DFT results

r2SCAN meta-GGA run on monoclinic hafnium oxide (P21/c), W_Hf-v_Hf pair, net spin 1 μB at charge -1 and 0 μB at charge -2 (remark: one charge is never the lowest (negative U); such energies were too low in their lab check) finished: vertical transition energy for radiative electron capture, initial charge state -1 = 2.43 eV